Simulation summary

formula	symmetry	case	functional	remark	result
fluorinated monoclinic HfO2(-111), with 18.3 F per nm²	-	C atom (bonded to 3 H and C; C-C 1.54 Å; one of 2 alike) of intact adsorbed AlEt3, coverage 0.76 per nm²	HSE06 ΔSCF on r2SCAN+rVV10 geometries	its lab check passed, but had no case like this; the surface is metastable, as it has a lower form; partly dissociated, with a bond stretched by over 18%; a bond of the surface opens	C 1s BE (vs. E_vac of the adsorbate-free surface, one-point calibration to experiment) 290.35 eV
Si0.5Ge0.5(100)-2×1:H (one per dimer atom) after H→F exchange at 4.9 per nm²	-	recoil ejection of Ge from the surface, kick along the outward normal to the Ge atom, which has 2 Ge-Si and 1 Ge-Ge bonds to the surface and lies 2.62 Å below the highest atom, 1.22 nm² cell at 0 K, one trajectory after a recoil of 7.486 eV	r2SCAN molecular dynamics	-	displacement of Ge along the outward surface normal after 136.3 fs 3.51 Å; displacement of Ge along the outward surface normal after 173.8 fs 4.02 Å; displacement of Ge along the outward surface normal after 217.3 fs 4.51 Å
perovskite SrZrO3 with 1 Zn for Zr and 2 La for Sr in 8 formula units	-	lowest arrangement found, stress-free, space group P1, pseudocubic axes a ≤ b ≤ c, single domain at 0 K and fixed strain	r2SCAN+rVV10 with PBEsol's Born charges and ε∞	this method missed its lab check; the cell is polar, so this may be a frozen ferroelectric's response	mean zero-frequency dielectric permittivity ε(0) 32.3; εa(0) 32.8; b-axis static k value 31.9; static dielectric tensor component εcc 32.2
4H-carborundum	-	vanadium dopant on a Si site, 4H polytype, charge 0, spin 1/2, on the quasi-cubic site of Si, about Cs symmetry, nucleus: V with 4 C at 1.95 to 1.99 Å, part of the defect and with the most spin	HSE	not checked against measurements	vanadium-51 quadrupolar coupling CQ -7.33 MHz; asymmetry parameter η 0.24
low-cristobalite SiO2(101) carrying 4.9 single (Q³) SiOH groups per 100 Å²	-	reaction O-H* + AlBr3 → O-AlBr2* + HBr (first ligand exchange), in-plane supercell area of 1.63 nm²	transition-state theory on HSE06-D3(BJ)//r2SCAN+rVV10 with a ωB97M-V cluster correction	r2SCAN+rVV10 missed its lab check on barriers; a lower path may exist; this method's largest rise lies between other states	common logarithm of the rate coefficient in s⁻¹ for reaction from the adsorbed state at T = 100 °C 3.6; common logarithm of the rate coefficient in s⁻¹ for reaction from the adsorbed state at T = 200 °C 5.3; common logarithm of the rate coefficient in s⁻¹ for reaction from the adsorbed state at T = 300 °C 6.5; common logarithm of the rate coefficient in s⁻¹ for reaction from the adsorbed state at T = 400 °C 7.3
cubic gallium monoarsenide	-	Pd_Ga defect, spin magnetic moments of 2 and 1 μB in charge states -1 and -2, respectively	DD-r2SCAN	the spin is unsure	(2−/−) CTL above the VBM 1.13 eV; (2−/−) CTL below the CBM 0.22 eV
diamond cubic elemental silicon	Fd-3m	Au_Si–Sb_Si complex, charge -1, spin 1/2, about Cs symmetry, nucleus: Si with 3 Si at 2.32 to 2.33 Å and 1 Au at 2.35 Å, 2.35 Å from the atom with the most spin	r2SCAN on HSE06 geometries	-	Voronoi atomic spin population ρ 0.009 electrons
indium gallium zinc oxide (InGaZnO4)	P2/m	Al_Ga–O_i complex, ordered cation arrangement, net magnetization 1 μB (q = +1), 0 μB (q = 0)	DD-r2SCAN	such values missed their lab check	vertical emission energy for radiative capture of an electron by the defect in charge state +1 1.23 eV; optical ionization energy (vertical) for hole detrapping from charge +1 2.86 eV